{"compound": "missing O atom with H added, near the boundary of amorphous Al2O3 on amorphous In3GaZn2O8", "system": "6.7 Å into the amorphous In3GaZn2O8 from interface 2", "method": "HSE06", "remark": "one site in one model; the defect moves or rebonds away from this site; a lower structure may be missing; the passivant doesn't stay bonded at the defect; includes a wider rearrangement of the stack; not checked against measurements", "binding energy versus interstitial H 5.3 Å into amorphous In3GaZn2O8, positive if bound, p-type limit with EF at the a-In3GaZn2O8 VBM [eV]": -0.92, "hydrogen binding energy with respect to interstitial H 5.3 Å into amorphous In3GaZn2O8 (positive = bound), Fermi level in the middle of the amorphous In3GaZn2O8 band gap [eV]": -0.92, "binding energy of H relative to interstitial H at 5.3 Å into the amorphous In3GaZn2O8, positive for bound, EF at the a-In3GaZn2O8 CBM [eV]": -0.92}